First-principles data

When a Cu_Ge center in argutite (germania) (charge -1, spin 1, about D2h symmetry, nucleus: Cu with 6 O at 1.94 to 1.96 Å, part of the defect and with the most spin) is calculated with r²SCAN on HSE06 geometries (remark: transition-metal guests' couplings missed their lab check; much of the isotropic part may be the PAW potential's error; the orbital term is left out, and may be large), the ⁶³Cu isotropic hyperfine constant is -233 MHz.
We ran optB88-vdW//r²SCAN+rVV10 on the reaction Ru(tmm)(CO)3 → Ru(tmm)(CO)2* + CO (Ru(tmm)(CO)3 = tricarbonyl(trimethylenemethane)ruthenium) at a full inhibitor layer of aniline (bound by aniline + OH* → C6H6N* + H2O; 2.3 per nm²) on hydroxylated monoclinic ZrO2 (-111) surface with a bridging OH density of 4.5 nm⁻² (1.33 nm² periodic slab model) (remark: not checked against measurements) and found that its apparent activation energy relative to the separated reactants is 1.03 eV, its activation energy Ea referenced to the adsorbed state is 2.02 eV, its increase in TS energy caused by the inhibitor, relative to the uninhibited surface, each at its best site is 0.40 eV and its adsorbed-product state energy with respect to the isolated reactants is 0.70 eV.
When Au1 Li3 (#225) (after r2SCAN structural relaxation) is calculated with PBEsol + Boltzmann transport with a constant mean free path (remark: not checked against measurements; the lattice has imaginary phonons at 295 K in one or more functionals), the Δρ⊥/ρ0 (orbital, averaged over three axes, Bλ = 100 T·nm) is 0.72 %, the Δρ⊥/ρ0 (orbital, averaged over three axes, Bλ = 1000 T·nm) is 20 %, the longitudinal orbital magnetoresistance Δρ/ρ at Bℓ = 100 T nm, averaged over three axes is 0.19 % and the longitudinal orbital magnetoresistance Δρ/ρ at Bℓ = 1000 T nm, averaged over three axes is 9.1 %.
We ran r²SCAN-D4//PBE0-D3(BJ) on the gas-phase reaction AlCl2(NC4H8) → AlCl2 + NC4H8 (NC4H8: pyrrolidino) (remark: not checked against measurements) and found that its DH_298 (bond dissociation enthalpy) is 352.1 kJ/mol.
When the reaction H* + H* → H2(g) (recombinative desorption) at two bonded surface atoms (Ga-H and N-H) on otherwise unpassivated GaN(10-10) surface (1.32 nm² simulation cell) is calculated with r²SCAN+rVV10 (remark: not checked against measurements), the ΔE_rxn (separated products) is 1.94 eV, the reaction energy with products still adsorbed is 1.77 eV and the desorption energy of the gas-phase product is 0.17 eV.
When gaseous CoCl2(tmeda) (name: dichloro(tetramethylethylenediamine)cobalt) is calculated with ωB97X-D3(BJ), the ZPE correction is 6.292 eV.
When Au5 Sr1 (#191) is calculated with r2SCAN (remark: not checked against measurements), the square of the intraband plasma energy along the a axis is 25.8 eV² and the square of the intraband plasma energy along the c axis is 64.8 eV².
We ran B2GP-PLYP-D3(BJ)//ωB97X-D3(BJ) on the gas-phase dissociative electron attachment e⁻ + HfCl3(StBu) → HfCl3 + StBu⁻ (remark: not checked against measurements) and found that its thermochemical threshold at 0 K is 2.11 eV.
We ran r²SCAN+rVV10 on MeSH adsorbed on bare anatase TiO2(101) (coverage 0.86 × 10¹⁴ cm⁻², molecular state) and found that its d_min(S_ads-Ti_surf) is 2.70 Å, its largest change in d(S–H) from the free to the adsorbed molecule is 0.006 Å, its largest change in d(C–H) from the free to the adsorbed molecule is -0.001 Å and its largest change in d(S–C) from the free to the adsorbed molecule is 0.000 Å.
When vanadium replacing Zn in zinc(II) oxide (ZnO) (charge +3, atom: O with 1 V at 1.74 Å and 3 Zn at 2.19 Å, 1.7 Å from the defect) is calculated with r²SCAN ΔSCF (remark: such values missed their lab check; less sure, as charge may have moved towards the hole), the ΔEB(O 1s) relative to the perfect crystal is 2.43 eV and the final-state relaxation contribution to the O 1s BE shift from the perfect-lattice value is -0.42 eV.
When an In atom (bonded to 5 O; 2.53 Å from the defect) at interstitial H (charge +1; as a hydroxyl; nearest metals In at 2.5 Å, In at 2.5 Å, Zn at 2.6 Å, In at 2.7 Å and In at 2.7 Å) in low-density amorphous InGaZnO4 (4.75 g/cm³) is calculated with r2SCAN (remark: not checked against measurements; a learned potential made the glass; without the cell's charged background, about 0.2 eV higher per unit of positive charge; with the core hole its sign may differ), the initial-state In 1s core-level shift (CLS) from the mean In binding energy in the defect-free film is 0.24 eV and the ΔEB(In 1s, initial state) with respect to the same site in the defect-free cell is 0.35 eV.
When an adlayer of SiCl on Ru(0001) (1.02 nm² cell) is calculated with optB88-vdW//rev-vdW-DF2 (remark: at best metastable in rev-vdW-DF2; a forced packing, past saturation), the E_f/adsorbate (mean) at 15.7 per nm², gas references SiH4, HCl and H2 is 0.00 eV.